DFT results

KLaZr2O6 [I-42m, No. 121], -2.4% (001) biaxial strain by DFT-r2SCAN => electron effective mass 1.20 electron masses
ScAlO3 [R3c, No. 161] by DFT-PBEsol (remark: doubtful) => electron effective mass 2.73 electron masses
ScBi2FeO6 [R3, No. 146] by DFT (LDA) (remark: not the ground state; doubtful) => electron effective mass 3.01 electron masses
ScBi2GaO6 [R-3], -1% biaxial strain in the (0001) plane by DFT (LDA) => electron effective mass 0.43 electron masses
CsKH4SO5 [Cm, No. 8] by DFT-PBE => electron effective mass 1.06 electron masses
Sn2S3Se [Imm2], -1.2% uniaxial strain along [100] by vdW-DF => electron effective mass 0.41 electron masses
zinc blende GaP by DFT-PBEsol => electron effective mass 0.32 electron masses; vs lab value: electron mass 0.25 m_e (n-type, cyclotron mass, B along [100], pulsed-field cyclotron resonance)
SiO2 [P1], +1% biaxial strain in the (001) plane, other dimensions held by DFT (LDA) => electron effective mass 1.69 electron masses; vs lab value: SiO2 (amorphous): electron mass 0.5 m_e (film, tunnelling effective mass, thermally grown thin oxide, Fowler-Nordheim tunnelling)